formula, space group, system, theory, remark, formation energy E_f [eV]
LiTaIrAl, F-43m, "neutral Ta-on-Li antisite, 32-atom cell, from the pure elements", r2SCAN meta-GGA, -, 2.29
Sn₃Pb₃Se₂Te₄, Cm, "Vac_{Pb}× (site 1 of 3), 36-atom simulation cell, with respect to the elemental phases", r2SCAN meta-GGA, doubtful, 1.24
CdBa₂Se₂F₂, P-4m2, "Vac_{Ba}×, 28-atom simulation cell, with respect to the elemental phases", MS-B86bl, doubtful: it includes the strain energy of another functional's geometry, 7.05
Nb₄Ta₂CN₅, P-6m2, "Nb_{Ta}×, 48-atom simulation cell, with respect to the elemental phases", PET-OMat-S (machine-learned potential), -, 0.12
Al₆WNb, C2/m, "Vac_{Al}× (next to 8 Al, 3 Nb and 1 W), 24-atom simulation cell, with respect to the elemental phases", optB88-vdW, doubtful: it includes the strain energy of another functional's geometry, 1.15
Sr2ZrTiO6, C2/m, "neutral Zr vacancy, 40-atom cell, from the pure elements", r²SCAN+D3(BJ)-ATM, -, 16.91
Zr₃Hf₂N₄, P-3m1, "Vac_{Zr}× (6-fold site), 36-atom simulation cell, with respect to the elemental phases", DFT (PBEsol), -, 2.76
Cu₇Pt₅, C2/m, "Oᵢ×, 36-atom host supercell, Pt-rich regime", HSE06 hybrid DFT, doubtful: it includes the strain energy of another functional's geometry, 1.46
ZnBa₂S₃, Pnma, "Vac_{Zn}×, 48-atom simulation cell, with respect to the elemental phases", r2SCAN meta-GGA, -, 4.21
SnZrS₃Se, C2/m, "Vac_{Zr}×, 24-atom simulation cell, with respect to the elemental phases", DFT (PBEsol), -, 6.94
YHBrI, -, "Vac_{Br}× in a sheet, 36-atom simulation cell, with respect to the elemental phases", DFT (PBEsol), -, 3.76
Sc₄SbTe₃, I4/mmm, "Scᵢ×, 32-atom simulation cell, with respect to the elemental phases", DFT (PBEsol), -, 3.14
GaCoRuMn, F-43m, "Co_{Mn}×, 32-atom simulation cell, with respect to the elemental phases", r2SCAN meta-GGA, -, 0.46
ordered In₀.₅Ga₀.₅S₀.₂₅Se₀.₇₅, P1, "Vac_{Se}× (site 4 of 6), 32-atom simulation cell, with respect to the elemental phases", MACE-MPA-0+D3(BJ) (machine-learned potential), -, 2.48
NiCo₆Ir, P-6m2, "Vac_{Co}× (site 2 of 2), 24-atom simulation cell, with respect to the elemental phases", PET-OMat-S (machine-learned potential), -, 1.73
In₃AgAuPdY₃, P3, "In_{Y}×, 27-atom simulation cell, with respect to the elemental phases", r2SCAN meta-GGA, -, 1.87